Q: What does MACE-MPA-0 (machine-learned potential) give for trigonal ordered Sr₀.₅Ca₀.₅O (P-3m1, #164) (ordering with P-3m1 symmetry, 38% of pairs unlike)?
A: The configurational energy relative to the ordered P-3m1 structure containing 25% unlike pairs is 0.236 meV per atom.

Task: estimate the DFT-PBEsol result for trigonal Zr-Pd-Au-Ga compound Zr₂PdAuGa₂ (P3m1, #156) (ordering with P3m1 symmetry, 50% of pairs unlike) (remark: doubtful: the cell's symmetry or starting geometry may have kept it from a lower structure).
Answer: configurational energy relative to the ordered P-3m1 structure containing 25% unlike pairs 8.976 meV per atom